DFT results

With r2SCAN+rVV10, we obtain for the etch step (*Si)2SiBr2 → the surface without it + SiBr2(g) (SiBr2 leaving; once the site has reacted with 1 HBr) on Br-terminated Si(100)-(2×1), one Br per dimer atom (1.18 nm² cell) (remark: includes the strain of a crowded layer) a Si-Si distance at the transition state (a bond that the reaction breaks, shorter of two) of 3.29 Å, a Si-Si distance at the transition state (a bond that the reaction breaks, longer of two) of 4.30 Å and a ν_imag of the transition state (lower bound) of 39 cm⁻¹.

With r2SCAN+rVV10, we obtain for the reaction SiCl2(g) → SiCl2* (addition to dangling bonds; the Si atom bridges the two sites) at an atom of a step's edge and the lower terrace's nearest (bare Si and bare C) on otherwise H-covered 4H-SiC(000-1) with bilayer steps (2.62 nm² cell) a R(Si-Si) in the transition-state geometry, new bond of 2.46 angstrom, a d(Si–C) at the TS (bond formed) of 3.38 angstrom and a lower bound on the magnitude of the imaginary frequency at the transition state of 208 cm⁻¹.